DFT results

binary-encounter-Bethe (BEB) theory on Hartree-Fock orbitals with an ωB97M-V threshold gives gaseous SiHClBr2 (name: dibromochlorosilane) (remark: not checked against measurements) a ⟨σ_ion v⟩ for Maxwellian electrons at kT_e = 2 eV of 2.5e-16 m³/s, a ⟨σ_ion v⟩ for Maxwellian electrons at kT_e = 3 eV of 2.5e-15 m³/s, a ⟨σ_ion v⟩ for Maxwellian electrons at kT_e = 5 eV of 1.8e-14 m³/s and a ⟨σ_ion v⟩ for Maxwellian electrons at kT_e = 10 eV of 9.7e-14 m³/s.

a collision-limit estimate on ωB97M(2)//PBE0-D3(BJ) predicts that the gas-phase reaction Ta(NtBu)Br3 → Ta(NtBu)Br2 + Br (remark: not checked against measurements) has a log10 of the upper limit to the high-pressure-limit rate constant (s⁻¹) at 200 °C of -28.1, a log10 of the upper limit to the high-pressure-limit rate constant (s⁻¹) at 300 °C of -20.1 and a log10 of the upper limit to the high-pressure-limit rate constant (s⁻¹) at 400 °C of -14.5.

r²SCAN+rVV10 gives the reaction [C2H2N3]* + HfCp(NMe2)3 → NMe2* + [C2H2N3]Hf(C5H5)(NMe2)2 (HfCp(NMe2)3 = (cyclopentadienyl)tris(dimethylamido)hafnium) at a full inhibitor layer of 1,2,4-triazole (bound by triazole + OH* → C2H2N3* + H2O; 3.4 per nm²) on amorphous SiO2 with 4.1 OH per 100 Å² of surface (simulation cell cross-section 1.45 nm²) (remark: an unconfirmed saddle; one patch of a glass that a learned potential made; the slab has a lower form) a partial charge of the reacting Si atom at the transition state from Bader analysis of 3.30 e and a partial charge of the reacting Hf atom at the transition state from Bader analysis of 2.35 e.

r2SCAN meta-GGA gives an In atom (bonded to 6 O at 2.09 to 2.49 Å) in amorphous In-Ga oxide (In:Ga = 2:1) (defect-free, quenched sample 1) (remark: such values missed their lab check, which had only other elements; a learned potential made the glass) a ¹¹⁵In quadrupole coupling C_Q (eQV_zz/h) of 224 MHz and a quadrupolar asymmetry parameter ηQ of 0.82.

r²SCAN+rVV10 gives the reaction Mo(MeCp)(CO)2(NO) → O* + C8H7MoNO2* (Mo(MeCp)(CO)2(NO) = dicarbonyl(methylcyclopentadienyl)(nitrosyl)molybdenum) on pristine Co(0001) (simulation cell cross-section 0.84 nm²) (remark: other bonds change too) a partial charge of the reacting Co atom at the transition state from Bader analysis of 0.39 e, a partial charge of the reacting N atom at the transition state from Bader analysis of -0.75 e and a partial charge of the reacting O atom at the transition state from Bader analysis of -0.72 e.

rev-vdW-DF2//r²SCAN+rVV10 predicts that ZrCl4 on Si(111) terminated by one H atom per surface Si atom (molecularly adsorbed at 0.87 per nm²) (remark: not checked against measurements) has an adsorption energy, negative when adsorption is favourable of -0.36 eV.

PBE0-D3(BJ)//ωB97X-D3(BJ) predicts that gaseous MoMe(CO)⁻ (quintet, anion of: carbonyl(methyl)molybdenum) (remark: the singlet is spin-contaminated, so the true gap may differ much; a ground state's spin is unsure) has a spin-splitting energy E_singlet − E_quintet (no ZPE) of 0.35 eV.

HSE06 (relaxed in HSE06) + transition-state theory with r²SCAN prefactors predicts that H_i in a-In-Ga-O (In:Ga = 1:1) (180-atom supercell, sample 4) (remark: a learned potential made the glass; the activation energy is too high, to judge by measurements; the highest saddle's energy is only estimated) has a defect diffusivity at 100 °C in charge state +1, as log10(D in cm²/s) of -18.5, a defect diffusivity at 200 °C in charge state +1, as log10(D in cm²/s) of -14.8, a defect diffusivity at 300 °C in charge state +1, as log10(D in cm²/s) of -12.4 and a defect diffusivity at 400 °C in charge state +1, as log10(D in cm²/s) of -10.8.

rev-vdW-DF2 gives MoO(NH2)* → MoO(NH)* + H* on the Mo/N-terminated β-Mo2N(001) surface (remark: the program warned about an electronic state) a N-H bond length in the transition state (breaking bond) of 1.45 Å, an imaginary frequency of the transition state (magnitude, rigid slab) of 1308 1/cm, a net QTAIM charge on the adsorbate in the transition state of -0.89 e and a ΔE_ZPE‡ for the forward reaction of -0.18 eV.

transition-state theory on r²SCAN+rVV10 gives the reaction Hf(NEtMe)4 → C12H31HfN4* + H* (by C-H scission; Hf(NEtMe)4 = tetrakis(ethylmethylamido)hafnium) at a full inhibitor layer of butanethiol (bound by BuSH → C4H9* + S* + ½ H2; 2.7 per nm²) on bare W(110) (1.48 nm² cell, gas at 10 Pa) (remark: not checked against measurements; a product has no bond to the surface, and might desorb; the inhibitors move aside, over an unknown barrier; with estimated vibrations) a log10(k_rev/s⁻¹) at 250 °C of 9.6.

LAK on r²SCAN geometries gives a Ga atom (neighbours O at 1.81, 1.81 and 1.83 Å; nearest metal Ga at 3.12 Å; 1.88 Å from the defect) at an O vacancy holding one H (charge 0; as H on metal; the missing O was bonded to 1 In and 2 Ga; nearest metals Ga at 1.8 Å, Ga at 1.9 Å, In at 2.2 Å, Ga at 3.5 Å and Ga at 3.8 Å) in amorphous In-Ga-Zn-O (In:Ga:Zn = 2:3:1) (remark: a learned potential made the glass; this form is never the stable one in HSE06) a s-projected atomic spin population (PAW sphere) of 0.018 electrons, an α minus β p-electron population in the atom's PAW sphere of 0.041 electrons and a spin-up minus spin-down d occupation in the atom's PAW sphere of 0.012 electrons.

r²SCAN ΔSCF gives the nearest metal to an H on metal at an O vacancy holding one H (charge -1; with two electrons trapped on metals) in low-density non-crystalline InGaZnO4 (mass density 5.53 g/cm³) (remark: not checked against measurements; a learned potential made the glass; some sites may ionize in a larger cell; most sites include a lasting rearrangement of the glass; most sites are probably less stable than at charge +1) a 1σ of the Zn 2p CLS (N = 5 sites with Zn as that atom) of 0.21 eV.

r2SCAN meta-GGA predicts that wurtzite AlN with Ca on 8.33% of the cation sites and Ti on 8.33% of the cation sites ((0001) film at +3% biaxial strain, one quasi-random Al40Ca4Ti4N48 cell, single domain) (remark: not checked against measurements) has an elastic stiffness C11 of 296 GPa, an elastic stiffness C12 of 105 GPa, an elastic stiffness C13 of 110 GPa, an elastic stiffness C33 of 223 GPa and an elastic stiffness C44 of 116 GPa.

r2SCAN meta-GGA predicts that Au5 K3 Pb1 (Imma) (r²SCAN geometry, a < c < b setting) has a Sharvin conductance per unit area through the (111) plane of 0.208 ×10¹⁵ S/m².

r²SCAN with spin–orbit coupling + Boltzmann transport with a constant relaxation time predicts that B2 Ru3 Y1 (P6/mmm) (r2SCAN lattice parameters and atomic positions) (remark: the same calculation in r2SCAN missed its lab check on Hall coefficients for a constant mean free path) has an ordinary Hall effect (OHE) coefficient in a weak a-axis magnetic field at 295 K (negative for electrons) of 1.61 ×10⁻¹⁰ m³/C, a low-field ordinary Hall coefficient RH at 295 K for B ∥ c of -0.221 ×10⁻¹⁰ m³/C and an ordinary Hall coefficient R0 in the weak-field limit at 295 K, averaged over directions (negative for electron-like carriers) of 1.00 ×10⁻¹⁰ m³/C.

RPBE predicts that W at the coincidence interface of Mo(110) with Si-terminated 3C-SiC(111) (one solute atom per 0.84 nm², matched at 6:5 surface cells, rotated by 19.5°, SiC strained by 2.3% and 0.2%) (remark: not checked against measurements; an idealized interface, with no sites tried inside the SiC) has an energy change on moving the solute from a substitutional site in bulk Mo to the most stable segregation site of 0.00 eV.